Simulation summary

SrReF$_{6}$ (strontium rhenium fluoride) [R$\bar{3}$m, no. 166] | DD-RSH-CAM | theoretical band gap: 7.8 eV